smithsonite (CO3Zn), at 300 K
functional: r²SCAN
lattice thermal conductivity within one 100 nm grain (a): 4.2 W/(m K)
lattice thermal conductivity within one 100 nm grain (b): 4.2 W/(m K)
lattice thermal conductivity within one 100 nm grain (c): 3.9 W/(m K)

LiN2U (#141), at 300 K
functional: r²SCAN
frequency below which heat is carried (50%): 49 cm-1
frequency below which heat is carried (90%): 145 cm-1